missing O atom with S added, near the boundary of amorphous HfO2 on amorphous In3GaZn2O8, 0.5 Å from interface 1 on the amorphous In3GaZn2O8 side by TASK (remark: one site in one model; the glass itself may hold the carrier; the same calculation in HSE06 missed its lab check) => transition level above valence band of amorphous In3GaZn2O8 (+2/0) 0.24 eV
interstitial H near the interface of amorphous Al2O3 on amorphous In3GaZn2O8, 3.2 Å into the amorphous Al2O3 from interface 1, bonded to 1 O at charge +1, bonded to 2 Al + 1 Zn at charge -1 by HISS (remark: one site in one model; one charge is only metastable; its depth differs with its charge; the same calculation in HSE06 missed its lab check) => transition level above valence band of amorphous In3GaZn2O8 (+1/-1) 4.41 eV